At the r2SCAN+rVV10 level, the (40-1) surface of AlTaO4 in C2/m shows a surface energy of 1.14 J/m². According to r2SCAN+rVV10, a (111)-oriented In3SbSe3 surface in Pm has a surface energy of 0.34 J/m². According to r2SCAN+rVV10, a (0001)-oriented Cd2S2Sb2Se3 surface in P63mc has a surface energy of 0.35 J/m². At the r2SCAN level, a (100)-oriented CaGa2Pd2 surface in Fddd shows a surface energy of 0.91 J/m². At the r2SCAN level, a (012)-oriented LiO4Rh2 surface in P21/c (remark: may be polar) shows a surface energy of 1.36 J/m². According to r2SCAN, a (105)-oriented Tc2TiV2 surface in I4/mmm has a surface energy of 2.97 J/m². According to r2SCAN, the (311) surface of CaNi6InN2 in Fm-3m (no spin) has a surface energy of 1.17 J/m². At the r2SCAN level, a (101)-oriented chalcopyrite zinc silicon diphosphide surface in I-42d shows a surface energy of 1.14 J/m². At the r2SCAN+rVV10 level, the (11-20) surface of ArHgXe34 in P-6m2 shows a surface energy of 0.07 J/m². At the r2SCAN+rVV10 level, a (110)-oriented B3Bi2Br3 surface in I4/mcm shows a surface energy of 0.20 J/m². At the r2SCAN level, a (001)-oriented Cs2La2NbO14Ta3 surface in Cmm2 shows a surface energy of 0.27 J/m². According to r2SCAN, the (2-1-12) surface of BiGeSbO6 in P312 has a surface energy of 1.00 J/m². According to r2SCAN, a (11-1)-oriented Ag13Zn2 surface in P-1 has a surface energy of 0.94 J/m². At the r2SCAN level, the (112) surface of PrBO3 in Pnma shows a surface energy of 0.97 J/m². At the r2SCAN+rVV10 level, the (11-20) surface of In4Se3S in P63mc shows a surface energy of 0.77 J/m². According to r2SCAN+rVV10, the (0001) surface of LiMg3Ir2GaGe in P-3m1 has a surface energy of 0.57 J/m². According to r2SCAN, a (102)-oriented NbTc4Ti3 surface in I4/mmm has a surface energy of 2.97 J/m². According to r2SCAN, a (111)-oriented CuPt6Si surface in Fm-3m has a surface energy of 1.54 J/m². At the r2SCAN+rVV10 level, the (11-20) surface of B14As3P11 in P3m1 shows a surface energy of 1.77 J/m². At the PBEsol level, a (001)-oriented Al2HfOs3PtSrZr surface in Pmmn shows a surface energy of 0.41 J/m². According to r2SCAN, the (02-21) surface of Hf9N4S8 in P-3m1 has a surface energy of 0.99 J/m². At the r2SCAN+rVV10 level, a (101)-oriented tetragonal caesium azide surface shows a surface energy of 0.30 J/m². At the r2SCAN+rVV10 level, the (11-20) surface of CuPt-ordered InGaAs2 in R3m shows a surface energy of 0.70 J/m². At the r2SCAN+rVV10 level, a (201)-oriented Ga2I8Mg surface in C2/m shows a surface energy of 0.14 J/m². At the r2SCAN level, a (100)-oriented KNb7O19Pd surface in Pc (remark: may be polar) shows a surface energy of 0.94 J/m². According to r2SCAN, the (10-14) surface of LiYTe2 in R-3m has a surface energy of 0.34 J/m². According to r2SCAN+rVV10, a (0001)-oriented S4Te2Ti3 surface in R-3m has a surface energy of 0.16 J/m². According to r2SCAN, a (01-12)-oriented Ca7F48GeTe8 surface in R3m has a surface energy of 0.21 J/m². According to r2SCAN+rVV10, a (110)-oriented LiSbSe2 surface in Fd-3m has a surface energy of 0.45 J/m². According to r2SCAN+U+rVV10, a (0001)-oriented AsCsGeNi2O7 surface in R-3 has a surface energy of 0.17 J/m². According to r2SCAN, a (0001)-oriented Li6Nb7O14 surface in P63/m has a surface energy of 0.96 J/m². According to LDA, a (001)-oriented NPdY2 surface in Cmcm has a surface energy of 1.33 J/m².